## germanium in silicon (001) strained by −3% and exposed to antimony at Δμ = −0.12 eV
VASP (PBE) results
surface free energy γs: 0.466 J/m2
clearing threshold in Δμ: -0.811 eV
distance in chemical potential to a phase boundary: 0.69 eV
ΔE_seg: -0.104 eV